Calculated properties

Crystal, System, Theory, Remark, Result
amorphous In-Ga-Zn oxide (In:Ga:Zn = 1:1:2), "O atom (bonded to 1 Ga and 2 Zn; 3.29 Å from the defect) at an O vacancy (charge 0; the missing O was bonded to 1 Ga and 2 Zn; nearest metals Zn at 1.6 Å, Ga at 1.6 Å, Zn at 2.1 Å, Zn at 3.3 Å and Ga at 3.3 Å)", HSE06 on r2SCAN geometries, such values missed their lab check; a learned potential made the glass; includes a lasting rearrangement of the glass, ¹⁷O quadrupolar coupling constant C_Q 5.00 MHz
"indium zinc oxide (amorphous, 1 In per 5 Zn)", "O atom (bonded to 4 Zn at 1.86 to 2.03 Å), pristine, quenched model 4", r²SCAN, such values missed their lab check; a learned potential made the glass, ¹⁷O quadrupolar coupling constant C_Q -2.71 MHz; asymmetry η_Q of the quadrupole coupling tensor 0.27
amorphous In-Ga-Zn oxide (In:Ga:Zn = 3:2:1), "O atom (bonded to 3 In and 1 Zn; 3.35 Å from the defect) at interstitial H (charge +1; as a hydroxyl; nearest metals In at 2.3 Å, In at 2.5 Å, In at 2.6 Å, Zn at 2.7 Å and In at 2.8 Å)", HSE06 on r2SCAN geometries, "such values missed their lab check; a learned potential made the glass; the sign means little, as η is near 1", ¹⁷O quadrupolar coupling constant C_Q 2.81 MHz
In₂O₃ (amorphous), "O atom (bonded to 4 In; 3.27 Å from the defect) at an O vacancy (charge +2; the missing O was bonded to 4 In; nearest metals In at 2.1 Å, In at 2.1 Å, In at 2.6 Å, In at 3.0 Å and In at 3.5 Å)", HSE06 on r2SCAN geometries, such values missed their lab check; a learned potential made the glass, ¹⁷O quadrupolar coupling constant C_Q 2.55 MHz
"gallium zinc oxide (amorphous, 1 Ga per 1 Zn)", "O atom (bonded to 1 Ga and 2 Zn at 1.79 to 1.99 Å), pristine, quenched model 3", r²SCAN, such values missed their lab check; a learned potential made the glass, ¹⁷O quadrupolar coupling constant C_Q 3.64 MHz; asymmetry η_Q of the quadrupole coupling tensor 0.37
"gallium zinc oxide (amorphous, 1 Ga per 2 Zn)", "O atom (bonded to 4 Zn; 3.11 Å from the defect) at an O vacancy holding one H (charge -1; as H on metal; the missing O was bonded to 1 Ga and 3 Zn; nearest metals Zn at 1.8 Å, Zn at 1.9 Å, Ga at 2.3 Å, Zn at 2.4 Å and Zn at 3.3 Å)", LAK on r2SCAN geometries, "such values missed their lab check; a learned potential made the glass; metals trap two of the electrons, and in HSE06 such forms are almost never as stable as charge +1; includes a lasting rearrangement of the glass", ¹⁷O quadrupolar coupling constant C_Q 2.73 MHz
amorphous In-Ga-Zn-O (In:Ga:Zn = 2:1:2), "O atom (bonded to 2 Ga and 1 Zn; 2.65 Å from the defect) at an O vacancy holding one H (charge +1; as H on metal; the missing O was bonded to 2 In and 1 Zn; nearest metals In at 2.0 Å, Zn at 2.1 Å, In at 2.1 Å, Zn at 2.9 Å and Ga at 3.6 Å)", r²SCAN, such values missed their lab check; a learned potential made the glass, ¹⁷O quadrupolar coupling constant C_Q 6.08 MHz; asymmetry η_Q of the quadrupole coupling tensor 0.49
"gallium zinc oxide (amorphous, 2 Ga per 1 Zn)", "O atom (bonded to 2 Ga and 1 Zn at 1.81 to 2.08 Å), pristine, quenched model 3", HSE06 on r2SCAN geometries, such values missed their lab check; a learned potential made the glass, ¹⁷O quadrupolar coupling constant C_Q 3.40 MHz